Calculated properties

compound; space group; case; theory; remark; result; measured
ZrMoW2Te8; Pm; -; PBEsol; -; electronic density of states near the Fermi level (within about 0.4 eV) 0.492 states/eV per atom; -
tetragonal calcium titanate; -; -; PBE; -; "a 5.415 Å; c 7.839 Å; ρ 3.929 g/cm³; avg. NN distance rNN 2.060 Å; mean nearest-neighbour (NN) distance of titanium for a coordination number of 6 1.964 Å"; "a = 5.498, c = 7.783 Å (tetragonal I4/mcm, high-temperature phase, above 1498 K transition); CaTiO3 (perovskite, orthorhombic Pbnm, Pnma): density 4.044 g/cm³ (from unit cell)"
triclinic SnCSi4; P1; -; revPBE; doubtful: the gap is so narrow that the bands may be crossed or inverted; computed E_gap 0.07 eV; -
ZnPdZr2; -; (110)-oriented film, t ≈ 10 Å, outermost Pd atoms replaced with Pt; PBEsol; -; "avg. NN distance rNN 2.789 Å; vertical height h between the lowest and highest atoms 7.624 Å; dNN between a substituted site and the rest of the film 2.708 Å"; -